Be<sub>2</sub>Hf in #191, (11-20) face, slab thickness = 5.7 Å by r²SCAN -> computed E<sub>gap</sub> 0.00 eV
SeSiU in #139, (100) face, slab thickness = 7.7 Å by r²SCAN -> net magnetization 0.67 Bohr magnetons per atom
TiCu2Al in Fm-3m by r2SCAN+rVV10 -> D(E) averaged from about 0.4 eV below to about 0.4 eV above E<sub>F</sub> 0.425 states/eV per atom
Al<sub>2</sub>Ga<sub>2</sub>Mg in #139, neutral antisite aluminum on the magnesium sublattice (AlMg), 45-site supercell, all Δμ = 0 relative to the elemental phases by HSE06 (remark: doubtful: it includes the strain energy of another functional's geometry) -> formation energy 1.00 eV